DFT results

MACE-MPA-0 (machine-learned potential) predicts that rhombohedral TiIn$_3$O$_6$ (R3) has a bulk elastic modulus of 143 GPa. r²SCAN predicts that the (11-20) surface of rhombohedral LaAlO3 (R-3c) (10.7 Å film) has an ionization energy of 6.43 eV. PBEsol gives bcc Hg a density of states N(E) averaged over approximately E$_F$ ± 0.2 eV of 0.209 states/eV per atom and a mean Fermi velocity ⟨v$_F$⟩ of 9.723 10⁵ m/s. r²SCAN gives Cl substituting for C in Ti4CN3 (R-3m) (1 in 4) a unit-cell edge length a of 3.047 angstrom, a c of 29.84 angstrom, a mean dopant-site bond length (CN = 6) of 2.376 angstrom and a volume change per atom of 3.256 %. PBE+D3(BJ) predicts that a 2D sheet of monoclinic Cd$_2$SbPS$_6$ (Cm) (2 layers) has a directionally averaged hole effective mass (harmonic mean) of 0.626 m_e. PBEsol gives C incorporated on the O sublattice (6-fold site) in tetragonal YBa$_2$Cu$_3$O$_6$ (16.7% C) a density of states N(E) averaged over approximately E$_F$ ± 0.4 eV of 0.418 states/eV per atom. LDA predicts that a (001)-oriented surface of tetragonal AgCuSn (I4/mmm) (12.8 Å film) (remark: doubtful) has a density of states N(E) averaged over approximately E$_F$ ± 0.2 eV of 0.346 states/eV per atom. r²SCAN gives hexagonal NbMoN$_2$ (P-6m2) a density of states N(E) averaged over approximately E$_F$ ± 0.4 eV of 0.564 states/eV per atom. HSE06 gives a neutral N interstitial in InGaAl2N4 (P-42m) (64-atom cell) a computed maximum bandgap in the neighbourhood of the Fermi energy of 2.397 eV, a computed E$_{LUMO}$ − E$_{HOMO}$ of 2.397 eV, a total spin magnetic moment of the cell of 1 μ_B and a maximum spin magnetic moment on a single atom of 0.242 μ_B. r2SCAN+D3(BJ) gives a (100)-oriented surface of tetragonal Ga$_3$As$_2$Sb (I-4m2) (6.2 Å film) a conduction band minimum below the vacuum level of 4.80 eV. HSE06 predicts that rhombohedral La$_2$YScO$_6$ (R3) has a computed electronic band gap of 5.99 eV. PBEsol gives trigonal Al$_3$As$_2$Sb (P3m1) a unit-cell edge length a of 4.127 angstrom and a c of 10.13 angstrom. PET-OMat-S (machine-learned potential) predicts that a neutral Sn-on-Ni antisite in Sc2Ni2Sn (P4/mbm) (30-atom cell, from the pure elements) has a ΔE$_f$ of 0.68 eV. PBEsol predicts that a (110)-oriented surface of Pt2Mo-type VNi$_2$ (Immm) (10.2 Å film) has a density of states N(E) averaged over approximately E$_F$ ± 0.2 eV of 0.922 states/eV per atom. HSEsol predicts that a neutral Se vacancy (site 1 of 3) in monoclinic Pb$_4$SnSe$_5$ (C2/m) (30-atom cell) has a computed maximum bandgap in the neighbourhood of the Fermi energy of 0.211 eV and a computed E$_{LUMO}$ − E$_{HOMO}$ of 0.211 eV. MACE-MPA-0 (machine-learned potential) gives a neutral N vacancy (next to 3 Ge) in rhombohedral ordered Ge$_{1.5}$Si$_{1.5}$N$_4$ (R3) (28-atom cell, from the pure elements) a ΔE$_f$ of 1.68 eV. PBEsol gives a neutral Mg vacancy in orthorhombic Li$_2$Mg (Cmcm) (36-atom cell) a density of states N(E) averaged over approximately E$_F$ ± 0.4 eV of 0.487 states/eV per atom. PBEsol predicts that a neutral Si-on-P antisite (site 1 of 3) in a sheet of SiP (36-atom cell) has a total spin magnetic moment of the cell of 1 μ_B and a maximum spin magnetic moment on a single atom of 0.234 μ_B. PBE+D3(BJ) predicts that a 2D sheet of rhombohedral Ti$_2$N$_2$ClBr (R3m) (3 layers) has a cleavage energy of 0.36 J m-2. PBEsol gives a (010)-oriented surface of monoclinic NaLiAl$_2$O$_4$ (C2/m) (5.7 Å film) a computed electronic band gap of 3.59 eV. LDA predicts that Sn incorporated on the In sublattice in tetragonal ordered In$_{0.5}$Al$_{0.5}$N (I-42d) (under +1.2% of biaxial strain in the (001) plane (on the ordered crystal's own axes), 1 in 8) (remark: doubtful: it includes the strain energy of another functional's geometry) has a ΔE$_{sub}$ of 1.18 eV. PBEsol gives the (001) surface of γ-SnF2 (P41212) (8.2 Å film) a γ$_{surf}$ of 0.08 J m-2. PBEsol gives the (010) surface of In2AlP3 (Imm2) (18.2 Å film) a conduction band minimum below the vacuum level of 4.12 eV. PBEsol predicts that monoclinic Hf$_2$V$_2$CN$_3$ (C2/m) has a closest atom–atom distance of 2.007 angstrom.